LAK run on Ta6CN2 (P312, no. 149), +2.4% [0001] uniaxial strain finished: density of states within about 0.2 eV of the Fermi energy = 0.279 states/eV per atom
AM05+SOC run on B2 MgTl, (001) biaxial strain, ε = +1.5% finished: density of states within about 0.2 eV of the Fermi energy = 0.381 states/eV per atom, ⟨vF⟩ = 12.02 10⁵ m/s
BLYP run on NbRu2Al (Fm-3m, no. 225) finished: density of states within about 0.2 eV of the Fermi energy = 0.068 states/eV per atom
rVV10 run on Cd2FeClBr5 (P3m1, no. 156), (0001) biaxial strain, ε = -0.75% finished: density of states within about 0.2 eV of the Fermi energy = 0.389 states/eV per atom, near-EF spin polarization = -100 %, largest on-site spin moment = 3.487 μB, strain energy Es = 0.582 meV per atom, mean biaxial stress (tension positive) = -0.489 GPa
r2SCAN+rVV10 run on VSnPtSe6 (P3m1, no. 156) finished: density of states within about 0.2 eV of the Fermi energy = 0.336 states/eV per atom, near-EF spin polarization = 72.77 %, largest on-site spin moment = 1.673 μB
PBE+D4 run on SiC (P-6m2, no. 187) finished: density of states within about 0.2 eV of the Fermi energy = 0.282 states/eV per atom, ⟨vF⟩ = 10.80 10⁵ m/s, total energy with respect to the R3m structure = 1273 meV per atom
r2SCAN meta-GGA run on ScGaAl2P4 (P4/mmm, no. 123), (001) biaxial strain, ε = +1% finished: density of states within about 0.2 eV of the Fermi energy = 0.254 states/eV per atom, mean biaxial stress (tension positive) = 1.906 GPa
DFT (PBE) run on CuO (P42/mmc, no. 131), (100) biaxial strain, ε = +4.5% finished: density of states within about 0.2 eV of the Fermi energy = 0.554 states/eV per atom, ⟨vF⟩ = 3.015 10⁵ m/s
vdW-DF run on W2Ta2Si3Ge (Pmm2, no. 25) (remark: doubtful: it relaxed to a cell whose proportions differ from the given one's by over 8%) finished: density of states within about 0.2 eV of the Fermi energy = 0.517 states/eV per atom
DFT (PBE) run on ZrTiSi2 (Pmn21), -0.8% biaxial strain in the (010) plane finished: density of states within about 0.2 eV of the Fermi energy = 0.303 states/eV per atom, strain energy Es = 1.908 meV per atom, mean biaxial stress (tension positive) = -2.213 GPa
r2SCAN meta-GGA run on WNbSi2 (Immm, no. 71), keeping the TiNbSi2 lattice finished: density of states within about 0.2 eV of the Fermi energy = 0.556 states/eV per atom, ⟨vF⟩ = 7.129 10⁵ m/s
revPBE run on K2WCl6 (Fm-3m, no. 225) finished: density of states within about 0.2 eV of the Fermi energy = 1.089 states/eV per atom
PBE+D3(BJ) run on Cu6InSn (P4/mmm) finished: density of states within about 0.2 eV of the Fermi energy = 0.292 states/eV per atom
DFT (PBE) run on CuCo3 (Cmmm, no. 65), keeping the IrCo3 lattice finished: density of states within about 0.2 eV of the Fermi energy = 1.273 states/eV per atom, ⟨vF⟩ = 2.443 10⁵ m/s, near-EF spin polarization = -73.77 %, largest on-site spin moment = 1.738 μB
DFT (PBE) run on In3GaBi4 (P-43m) finished: density of states within about 0.2 eV of the Fermi energy = 0.120 states/eV per atom, Voigt–Reuss–Hill shear modulus = 14.35 GPa, aggregate Young's modulus Y (VRH) = 37.40 GPa, C11 = 44.24 GPa, C12 = 25.31 GPa, C44 = 18.98 GPa
DFT-LDA run on MoReSe3S, two-dimensional crystal, uniaxial ε = -1.2% along the shortest lattice translation finished: density of states within about 0.2 eV of the Fermi energy = 0.425 states/eV per atom
LDA (VWN) run on GdRuNiSi2 (I-4m2), +0.75% uniaxial strain along [001] finished: density of states within about 0.2 eV of the Fermi energy = 0.531 states/eV per atom, near-EF spin polarization = -1.51 %, largest on-site spin moment = 6.943 μB
DFT (PBE) run on Cu2SnGeO6 (R3) finished: density of states within about 0.2 eV of the Fermi energy = 0.599 states/eV per atom, near-EF spin polarization = -99.90 %, largest on-site spin moment = 0.645 μB
DFT (PBEsol) run on Pb2ZrRuO6 (Fm-3m) finished: density of states within about 0.2 eV of the Fermi energy = 0.302 states/eV per atom, near-EF spin polarization = -78.42 %, largest on-site spin moment = 1.030 μB
DFT (PBEsol) run on BaVS3 (P63/mmc, no. 194) finished: density of states within about 0.2 eV of the Fermi energy = 0.721 states/eV per atom, near-EF spin polarization = 81.44 %, largest on-site spin moment = 0.719 μB
DFT (PBEsol) run on Ti2Si3C3Sn2 (R3m, no. 160) finished: density of states within about 0.2 eV of the Fermi energy = 0.470 states/eV per atom
DFT (PBEsol) run on SnGe (Pmma, no. 51), -1.6% [100] uniaxial strain (remark: doubtful) finished: density of states within about 0.2 eV of the Fermi energy = 0.101 states/eV per atom
DFT (PBE) run on AuCu3-type ScIn3 (Pm-3m), on the lattice of YIn3 finished: density of states within about 0.2 eV of the Fermi energy = 0.520 states/eV per atom
DFT (PBEsol) run on Hf4CN3 (Pm-3m, no. 221), (001) biaxial strain, ε = -1% finished: density of states within about 0.2 eV of the Fermi energy = 0.264 states/eV per atom, strain energy Es = 5.538 meV per atom, mean biaxial stress (tension positive) = -7.318 GPa